Simulation summary

YAgS2 (P212121); HSE06; theoretical band gap: 2.56 eV
cubic K2LiSb (F-43m); HSE06; theoretical band gap: 1.65 eV
rock-salt CsF (Fm-3m), +1.5% biaxial strain in the (001) plane; PBEsol; lowest optical phonon frequency at Γ (imaginary shown as negative): 96.68 1/cm
cubic NaLi2Sb (Fm-3m); SevenNet-l3i5 (machine-learned potential); average volume per atom: 20.0 A^3/atom
TaTiN2 (Pmma); optB86b-vdW; enthalpy of formation: -1.40 eV per atom
orthorhombic MnNi5 (Cmmm); r2SCAN; average volume per atom: 11.0 A^3/atom
tetragonal TiNbWAl (P4mm), at 7.5 GPa; HISS+SOC; density of states N(E) averaged over approximately EF ± 0.2 eV: 0.286 states/eV per atom; ⟨vF⟩: 3.981 10⁵ m/s
orthorhombic CdZn2Se3 (Imm2); PBEsol; lowest optical phonon frequency at Γ (imaginary shown as negative): 49.45 1/cm; average lattice thermal conductivity at 300 K: 7.636 W/m-K; lattice thermal conductivity (κxx + κyy + κzz)/3 at 300 K with one isotope per element: 7.833 W/m-K